DFT results

| formula | symmetry | case | functional | remark | result |
|---|---|---|---|---|---|
| monoclinic TaSiC2 | Cm | - | DFT (PBEsol) | doubtful: it relaxed to a cell whose proportions differ from the given one's by over 8% | density of states N(E) averaged over approximately EF ± 0.4 eV 0.315 states/eV per atom |
| orthorhombic chromium thiochloride | Pmmn | two-dimensional crystal, 2-layer | HSE12 | - | ionisation energy 7.67 eV |
| rhombohedral CdZn3S2Se2 | R3m | neutral missing Cd atom (VCd), supercell size: 32 atoms, reference: pure elements | r²SCAN+D4 | doubtful | E_f 3.99 eV |
| monoclinic NaAsS2 | C2/c | - | r2SCAN meta-GGA | - | heat of formation -0.71 eV/atom |